DFT results

r2SCAN meta-GGA predicts that orthorhombic Pd5ZnAl2 (space group Cmmm, #65) has a formation energy of -0.74 eV atom⁻¹.

r2SCAN meta-GGA gives monoclinic CaNbVO6 (space group Cm, #8) (+4.5% shear strain between [010] and [100]) a strong-absorption edge at α = 10 × 10⁴ cm⁻¹ of 3.063 eV, an index of refraction at 589 nm of 2.410, an imaginary refractive index (589 nm) of 0.000 and an index of refraction at 193 nm of 2.041.

BLYP gives hexagonal La2Se2HF (space group P-6m2, #187) an atomic volume of 22.0 Å^3/atom.

r2SCAN meta-GGA gives tetragonal MnPd5As (space group P4/mmm, #123) (-2% biaxial strain in the (001) plane) (remark: not the ground state) a net spin moment of 0.00 μ_B/atom.

HSE06 hybrid DFT gives zinc-blende beryllium sulphide (space group F-43m, #216) (+1.5% biaxial strain in the (111) plane, other dimensions held) a theoretical Eg (direct) of 6.663 eV, a direction-averaged hole mass mh (harmonic mean) of 0.466 mₑ, a strain energy per atom of 4.870 meV atom⁻¹ and an average of the two in-plane principal stresses (tension taken as positive) of 3.591 GPa.

PET-OMat-S (machine-learned potential) gives tetragonal NbPt8 (space group I4/mmm, #139) a G_Hill of 78.61 GPa, a Young's modulus E in the Hill approximation of 213.2 GPa, a stiffness matrix element C11 of 366.9 GPa, a stiffness matrix element C12 of 160.0 GPa, a stiffness matrix element C13 of 212.7 GPa and a stiffness matrix element C33 of 318.2 GPa.

r²SCAN+D3(BJ) predicts that triclinic iodine trichloride (space group P-1, #2) (at 1.5 GPa) has a direction-averaged hole mass mh (harmonic mean) of 1.989 mₑ.

r²SCAN+rVV10 gives trigonal FePb2C6P6 (space group P-3, #147) a formation energy of 1.05 eV atom⁻¹.

LAK predicts that orthorhombic NaIn2Br3 (space group Immm, #71) has a direction-averaged hole mass mh (harmonic mean) of 0.668 mₑ.

HSE06 hybrid DFT predicts that monoclinic Li4Si2S5O (space group Cm, #8) has a formation energy of -1.27 eV atom⁻¹.

HSE06 hybrid DFT gives trigonal MgMoF6 (space group P-31c, #163) (+0.8% biaxial strain in the (0001) plane) an atomic volume of 13.4 Å^3/atom.

r2SCAN meta-GGA predicts that triclinic ordered Hf3Te0.75S0.25 (space group P1, #1) (+3.6% biaxial strain in the (001) plane) has a density of states within about 0.4 eV of the Fermi energy of 0.623 states/eV per atom and an average of the two in-plane principal stresses (tension taken as positive) of 7.009 GPa.